First-principles data

* monoclinic TiNb5C6 (titanium niobium carbide) (C2/m, no. 12), (111) facet: r²SCAN E_ads(Cl) from r2SCAN -2.03 eV
* U2Co21B6 (Fm-3m), (111) surface: r²SCAN E_ads(Cl) from r2SCAN -1.648 eV
* hexagonal Zr3Cu4Si2 (zirconium copper silicide) (P-62m, no. 189), (11-21) facet: r²SCAN E_ads(Cl) from r2SCAN -2.73 eV, E_ads of OH (r2SCAN) -2.30 eV, r2SCAN adsorption energy of Cl relative to that of OH -0.42 eV
* orthorhombic Mg3Au2Ga3 intermetallic (Cmcm, no. 63), (100) facet, slab: large: r²SCAN E_ads(Cl) from r2SCAN -2.19 eV, E_ads of OH (r2SCAN) -1.84 eV, r2SCAN adsorption energy of Cl relative to that of OH -0.349 eV
* Ti6N5 (C2/m): r²SCAN E_ads(Cl) from r2SCAN -2.327 eV
* HfTi5N4 (C2/m), (100) surface: r²SCAN E_ads(Cl) from r2SCAN -2.642 eV
* orthorhombic ZrAu3 intermetallic (Pmmn, no. 59), (100) facet, slab: large: r²SCAN E_ads(Cl) from r2SCAN -1.94 eV
* orthorhombic TiNi2Cu intermetallic (Pmmn, no. 59): r²SCAN (remark: −2.07 eV on another face) E_ads(Cl) from r2SCAN -1.655 eV
* Cu2TiAl (Fm-3m), (110) surface: r²SCAN E_ads(Cl) from r2SCAN -2.198 eV
* Ti2CuN (Cmcm), (150) surface: r²SCAN E_ads(Cl) from r2SCAN -2.629 eV
* Heusler Cu2TiIn (Fm-3m), (110) surface: r²SCAN E_ads(Cl) from r2SCAN -2.108 eV
* HfTi3 (P63/mmc), (20-21) surface: r²SCAN E_ads(Cl) from r2SCAN -3.083 eV
* orthorhombic Ba2IrO5 (barium iridium oxide) (Pnma, no. 62), (001) facet: r²SCAN E_ads(Cl) from r2SCAN 0.17 eV
* tetragonal UCo2Ge2 (uranium cobalt germanide) (I4/mmm, no. 139), (103) facet: r²SCAN E_ads(Cl) from r2SCAN -1.401 eV
* monoclinic Hf2Ti2N3 (hafnium titanium nitride) (C2/m, no. 12), (31-1) facet: r²SCAN E_ads(Cl) from r2SCAN -2.781 eV
* tetragonal Fe3CoAl4 intermetallic (P4/mmm, no. 123), (104) facet: r²SCAN E_ads(Cl) from r2SCAN -1.538 eV